Computed values

1. amorphous InGaZnO4 (cooled at 270 K/ps), H atom (neighbours In at 1.79 Å (which has 5 O); nearest O at 2.74 and 2.76 Å) at an O vacancy holding two H (charge 0; as two H on metals; the missing O was bonded to 2 In, 1 Ga and 1 Zn; nearest metals Ga at 1.8 Å, In at 2.2 Å, In at 2.3 Å, Zn at 2.3 Å and In at 3.6 Å): HSE06 on r2SCAN geometries (remark: such values missed their lab check, which had only other elements; a learned potential made the glass) C_Q(²H) 0.054 MHz, η_Q 0.10
2. non-crystalline Na2Si2O5, reaction Na-O + H2O → Na-OH + H-O of one molecule with one Na-O bond, at one 2.2 Å bond picked as typical, with the attacked Na bonded to 6 O, and the leaving O to 1 Si and 3 Na at angles of 93°, 103° and 124° to the bond, before the molecule comes: r2SCAN+rVV10 (remark: a learned potential made the glass) Bader effective charge of the Na being attacked 0.87 e, leaving O Bader charge -1.62 e
3. reaction cyclo[C(CH2CH3)(Si)CHCHCHCH]* → (EtCp)* + Si* on Si-terminated NiSi2(111): rev-vdW-DF2 (remark: this method missed its lab check) transition-state energy relative to the adsorbed reactant 0.85 eV
4. wz-AlN:Ca,V with 4.17% Ca and 2.08% V as percentages of all cation sites, zero stress, one Al45Ca2VN48 special quasirandom structure (SQS): r2SCAN+rVV10 average Born effective charge of N perpendicular to the c axis -2.55 e, mean Z*_zz of N (z ∥ c) -2.71 e